- ScNi4Ga (space group F-43m), V_Ga⁰ defect, 24 atoms/cell: DFT (r2SCAN) mean radial displacement of the defect's first coordination shell (positive outward) -0.002 angstrom, greatest distance moved by any host atom 0.173 angstrom
- WMoSe3Te (space group Pmm2), W_Mo⁰ defect (site 1 of 2), 24 atoms/cell: r²SCAN+rVV10 mean radial displacement of the defect's first coordination shell (positive outward) -0.002 angstrom, greatest distance moved by any host atom 0.008 angstrom
- TaNb7As3P5 (space group C2), neutral Nb vacancy (site 1 of 4), 32-atom cell: DFT (r2SCAN) mean radial displacement of the defect's first coordination shell (positive outward) -0.019 angstrom, greatest distance moved by any host atom 0.130 angstrom
- Nb2Cu3Al (space group P63/mmc), neutral Cu vacancy, 36-atom cell: DFT (r2SCAN) mean radial displacement of the defect's first coordination shell (positive outward) -0.014 angstrom, greatest distance moved by any host atom 0.116 angstrom
- Ag3Zn3In (space group P6_3/m), Zn_Ag⁰ defect, 28 atoms/cell: DFT (r2SCAN) mean radial displacement of the defect's first coordination shell (positive outward) -0.020 angstrom, greatest distance moved by any host atom 0.058 angstrom
- Co3In2O8 (space group C2/m), V_Co⁰ defect (site 2 of 2), 26 atoms/cell: DFT (r2SCAN) mean radial displacement of the defect's first coordination shell (positive outward) 0.188 angstrom, greatest distance moved by any host atom 0.234 angstrom
- CaY3Si8 (space group P-4m2), V_Y⁰ defect (site 1 of 2), 24 atoms/cell: DFT (r2SCAN) mean radial displacement of the defect's first coordination shell (positive outward) -0.033 angstrom, greatest distance moved by any host atom 0.120 angstrom
- Nb6RuIn (space group Pm-3), neutral Nb-on-Ru antisite, 32-atom cell: DFT (r2SCAN) mean radial displacement of the defect's first coordination shell (positive outward) 0.039 angstrom, greatest distance moved by any host atom 0.041 angstrom